First-principles data

(110)-oriented vacancy-ordered double perovskite rubidium hexachloropalladate surface in Fm-3m, top layer 2 Cl, then Rb2PdCl2, from the bulk band edges by r2SCAN+rVV10 -> ionization energy 7.5 eV
(001)-oriented orthorhombic alumina surface in Pbcn, top layer half a layer of O, then O and Al, from the bulk band edges by r2SCAN -> ionization energy 8.4 eV
Ba8Al10O5(BO3)12 in P-1, (101) surface, ending in 2 Al (out of Al2O3B3) over 2 O (out of O3B), 2 O, OB (out of O3B), O3B3 (out of Al2O3B3) and O, from the bulk band edges by r2SCAN -> ionization energy 7.2 eV
BaCuTe2O7 in Ama2, (010) surface, ending in Ba over 2 O, from the bulk band edges by r2SCAN -> ionization energy 4.5 eV
CrH16C8O2Br2 in P-1, (010) surface, ending in half a plane of H over half a plane of H and HC, from the bulk band edges by r2SCAN+rVV10 -> ionization energy 3.4 eV
(100)-oriented orthorhombic Sr3BiP surface in Pnma, top layer 2 Sr, then Bi, from the bulk band edges by r2SCAN+rVV10 -> ionization energy 2.5 eV
(001)-oriented tetragonal BeCdGe2As4 surface in I-4, top layer half a layer of As, then CdGe, from the bulk band edges by HSE06 -> ionization energy 5.2 eV
(110)-oriented orthorhombic CaSn2O4 surface in Imma, top layer half a layer of Sn, then O, from the bulk band edges by HSE06 -> ionization energy 4.6 eV
(102)-oriented tetragonal TmBi2O4Br surface in P4/mmm, top layer O, then O and Bi, from the bulk band edges by r2SCAN (remark: 4f levels left out) -> ionization energy 5.9 eV
(10-14)-oriented double perovskite La2CoFeO6 surface in R-3, top layer 2 O, then La2CoFeO2, from the bulk band edges by r2SCAN+U -> ionization energy 6.1 eV
(010)-oriented orthorhombic Rb2PuCl5 surface in Pnma, top layer Rb, then Cl, from the bulk band edges by r2SCAN+rVV10 -> ionization energy 4.5 eV
(110)-oriented monoclinic Mg2TaN3 surface in C2/c, top layer MgN, then Mg, from the bulk band edges by r2SCAN -> ionization energy 4.3 eV
(10-11)-oriented rhombohedral Y3AlO6 surface in R-3, top layer half a layer of Y, then O, from the bulk band edges by r2SCAN -> ionization energy 5.2 eV
(110)-oriented monoclinic NaZn(SO4)F surface in C2/c, top layer O, then NaSO, from the bulk band edges by r2SCAN -> ionization energy 8.2 eV
(110)-oriented monoclinic La11Y5O24 surface in C2, top layer LaO2, then Y2O, from the bulk band edges by r2SCAN -> ionization energy 4.6 eV
(001)-oriented orthorhombic LaAuOSe surface in Cmme, top layer half a layer of Au, then Se, from the bulk band edges by HSE06 -> ionization energy 6.0 eV